Calculations on a threefold-coordinated Si atom with one dangling bond and three Si neighbours, near the interface between Si2N2O and Si(001) (1.0 Å into the Si from interface 2, total charge 0, reaction: Si• + H2 → Si-H + H) with r2SCAN meta-GGA (remark: one path at one site in one model; the released atom ends up bonded, not free; an end point may not be fully relaxed; the same calculation in HSE06 missed its lab check) yield a forward barrier of 0.80 eV.
With HISS, we obtain for a Si dangling bond with two C back-bonds and one N back-bond near the nitridated SiO2/4H-SiC(11-20) interface (0.6 Å into the 4H-SiC from interface 2, total charge 0, reaction: Si• + NH3 → Si-NH2 + H) (remark: one path at one site in one model; the bonds that change differ from those named; an end point may not be fully relaxed; not checked against measurements) a forward barrier of 1.82 eV, a reverse barrier of 0.76 eV and a reaction energy (final less initial state) of 1.06 eV.
Calculations on a trivalent silicon defect (neighbors: 2 Ge + 1 O) near the interface of Si-lattice-matched strained Si0.75Ge0.25(001) with a HfO2-on-SiO2 dielectric (0.4 Å into the Si0.75Ge0.25 from interface 4, the lower (001) face of Si0.75Ge0.25 against SiO2, total charge 0, reaction: Si-H → bare Si + H on a nearby anion) with r2SCAN meta-GGA (remark: one path at one site in one model; the same calculation in HSE06 missed its lab check) yield a forward barrier of 2.60 eV.
Calculations on an O vacancy near the interface of amorphous Al2O3 on amorphous In3GaZn2O8 (5.1 Å into the amorphous Al2O3 from interface 2, total charge +2, reaction: H in the O vacancy + H on a nearby anion → the vacancy + H2) with HISS (remark: one path at one site in one model; the H2 is bound to the site; an end point may not be fully relaxed; not checked against measurements) yield a forward barrier of 1.11 eV, a reverse barrier of 0.13 eV and a reaction energy (final less initial state) of 0.98 eV.
Calculations on V_O near the orthorhombic HfO2(100)/amorphous SiO2 interface (0.7 Å into the orthorhombic HfO2 from interface 1, total charge 0, reaction: among the atoms of the O vacancy + H2, a step that breaks O-Si and forms Hf-O and Hf-H) with r2SCAN meta-GGA (remark: one path at one site in one model; a more direct path may be much lower; the start was held apart, and is no minimum; a doubtful saddle; no saddle lies above both ends; not checked against measurements) yield a forward barrier of 0.00 eV.
Calculations on a Si dangling bond (backed by three O) near the interface of nitrided SiO2 on Si0.75Ge0.25(110) strained to Si (6.1 Å into the amorphous SiO2 from interface 1, total charge 0, reaction: Si• + H2 → Si-H + H) with r²SCAN+rVV10 (remark: one path at one site in one model; the same calculation in HSE06 missed its lab check) yield a forward barrier of 0.46 eV, a reverse barrier of 0.07 eV and a reaction energy (final less initial state) of 0.39 eV.
With RPBE, we obtain for near-interface regular Hf–O bond, a-HfO2 on a-In2O3 (2.0 Å into the amorphous HfO2 from interface 1, total charge 0, reaction: Hf-O + H2 → Hf-H + H-O) (remark: one path at one site in one model; an end point may not be fully relaxed; not checked against measurements) a forward barrier of 1.61 eV.
Calculations on near-interface oxygen vacancy in a-HfO2/a-InGaZnO4 (0.7 Å into the amorphous HfO2 from interface 2, total charge +1, reaction: H in the O vacancy → the vacancy + H on a nearby anion) with HSE06 hybrid DFT (remark: one path at one site in one model; not checked against measurements) yield a forward barrier of 1.93 eV, a reverse barrier of 0.51 eV and a reaction energy (final less initial state) of 1.42 eV.
Calculations on an unsaturated bond on a Ga atom bonded to three As atoms, close to the interface of HfO2 on GaAs(110) (1.0 Å into the GaAs from interface 1, the upper (110) face of GaAs against HfO2, total charge 0, reaction: Ga• + H2 → Ga-H + H) with LC-ωPBE (remark: one path at one site in one model; the H2 is bound to the site; the released atom ends up bonded, not free; an end point may not be fully relaxed; not checked against measurements) yield a forward barrier of 0.74 eV.
Calculations on a regular Al-O bond near the interface of Al2O3 on Al0.25Ga0.75N(0001) (1.6 Å into the amorphous Al2O3 from interface 1, the Ga face, (0001), of Al0.25Ga0.75N against Al2O3, total charge 0, reaction: among the atoms of Al-O + HF, a step that breaks O-Al, Al-F, O-H and Al-F and forms O-H, O-Al, Al-F and Al-F) with HISS (remark: one path at one site in one model; a more direct path may be much lower; not checked against measurements) yield a forward barrier of 2.48 eV and a reverse barrier of 0.40 eV.
Calculations on trivalent Si center back-bonded to two N atoms and one O atom near the Si(001)/Si4O5N2 interface (1.9 Å into the amorphous Si4O5N2 from interface 1, total charge 0, reaction: Si-H + HF → Si-F + H2) with HISS (remark: one path at one site in one model; not checked against measurements) yield a forward barrier of 1.86 eV, a reverse barrier of 2.84 eV and a reaction energy (final less initial state) of -0.99 eV.
Calculations on oxygen atom at a regular site near the amorphous HfO2/amorphous InGa3Zn2O8 interface (2.5 Å into the amorphous InGa3Zn2O8 from interface 1, total charge +1, reaction: O-H → H on another O, sought towards the channel's middle) with r2SCAN meta-GGA (remark: one path at one site in one model; not checked against measurements) yield a forward barrier of 0.36 eV, a reverse barrier of 1.39 eV and a reaction energy (final less initial state) of -1.03 eV.